When the reaction HCOOH* → HCOO* + H* on Mo(110) precovered with 1.1 PhMe per nm² (1.75 nm² cell) is calculated with rev-vdW-DF2, the O-H distance in the transition state (breaking bond) is 1.26 Å, the magnitude of the transition state's imaginary frequency (rigid slab) is 1318 cm-1, the net Bader charge on the adsorbate in the transition state is -1.20 e and the zero-point correction to the forward barrier is -0.18 eV.